At the DFT (r2SCAN) level, Al-doped diamond (Fd-3m) with [Al] = 2.8×10²¹ cm⁻³ (1.56 at.% on C sites) (periodic neutral impurities, r2SCAN lattice of the undoped host, spin-orbit coupling neglected) (remark: not checked against measurements; its carriers are neither clearly free nor bound) shows a supercell magnetic moment per dopant atom of 0.21 Bohr magnetons, a local spin moment m_Al of 0.02 Bohr magnetons and a magnetic moment on the neighbours of Al of 0.07 Bohr magnetons.
According to binary-encounter-Bethe (BEB) theory on G0W0 levels//ωB97X-D3(BJ), gaseous Ti(SiMe3)Cl3 (name: trichloro(trimethylsilyl)titanium) (remark: not checked against measurements) has a 10 eV total electron ionisation (EI) cross-section of 0.142 Å², a 12 eV total electron ionisation (EI) cross-section of 0.584 Å², a 15 eV total electron ionisation (EI) cross-section of 3.83 Å², a 20 eV total electron ionisation (EI) cross-section of 10.6 Å², a 30 eV total electron ionisation (EI) cross-section of 19.3 Å² and a 50 eV total electron ionisation (EI) cross-section of 25.9 Å².
According to DFT (r2SCAN), an O atom (bonded to 3 In and 1 Zn at 1.99 to 2.29 Å) in amorphous In-Zn mixed oxide with a molar In-to-Zn ratio of 1:1 (quenched structure 5, no defects) (remark: such values missed their lab check; a learned potential made the glass) has a ¹⁷O quadrupolar coupling constant C_Q of 2.86 MHz and an electric field gradient asymmetry parameter of 0.64.
At the DFT-PBEsol level, S GB diffusion in fcc Rh (along the Σ7 (321)[-111] symmetric tilt GB) (remark: the same calculation in r2SCAN missed its lab check) shows an activation energy for diffusion along [-111] (including any defect formation energy) of 1.63 eV, an activation energy for diffusion along [1-45] (including any defect formation energy) of 2.13 eV, an activation energy difference relative to bulk diffusion, along the easiest direction of -0.88 eV and a ΔQ + E_seg for the direction of lowest activation energy, with ΔQ = Qgb − Q_bulk of -2.54 eV.
At the DFT (r2SCAN) level, a Zn atom (bonded to 4 O; 3.43 Å from the defect) at interstitial H (charge -1; as a hydroxyl; nearest metals Ga at 2.3 Å, In at 2.7 Å, In at 2.8 Å, In at 3.1 Å and Ga at 3.2 Å) in amorphous In-Ga-Zn oxide (In:Ga:Zn = 2:3:1) (remark: such values missed their lab check; a learned potential made the glass; it may ionize in a larger cell; metals trap two of the electrons, and in HSE06 such forms are almost never as stable as charge +1; the sign means little, as η is near 1) shows a C_Q (e²qQ/h) of ⁶⁷Zn of 26.5 MHz and an electric field gradient asymmetry parameter of 0.93.
According to r2SCAN+rVV10//rev-vdW-DF2, the reaction Sc(MeCp)3* → Sc(cyclo[C(CH2)CHCHCHCH])(MeCp)2* + H* on Al/Sc-terminated Al3Sc(111) precovered with 2.5 CH3CH(CH2)CH3 per nm² (slab cell with a surface area of 2.03 nm²) (remark: the same calculation in rev-vdW-DF2 missed its lab check on clean surfaces' barriers; the surface itself rearranges; the layer rearranges into a higher form than its reference, and a lower one may exist) has an energy barrier for the surface reaction from the adsorbed initial state of 1.44 eV and a transition-state destabilization relative to the clean surface, both energies referenced to the gas (positive = less stable) of 0.22 eV.
According to PBEsol on r2SCAN geometries, dissolved Ir in WC (P-6m2) (rich limits set by the pure elements or spontaneous vacancies, ignoring other compounds) (remark: the same calculation in r2SCAN missed its lab check) has an activation energy for W-vacancy-mediated diffusion at equilibrium under W-rich conditions, referenced to the most stable site of 10.48 eV and an equilibrium activation energy Q for diffusion via W vacancies in the C-rich limit, measured from its lowest-energy site of 9.98 eV.
According to hybrid DFT (HSE06), N replacing O adjacent to Ge replacing Ga in β-Ga2O3 (C2/m) (charge +1, spin 1/2, on the Ga site with 4 O at a mean 1.84 Å and the O site with 3 Ga at a mean 1.87 Å, about C1 symmetry, nucleus: O with 3 Ga at 1.84 to 1.94 Å, 2.93 Å from the atom with the most spin) has a spin-up minus spin-down p occupation in the atom's PAW sphere of 0.023 electrons.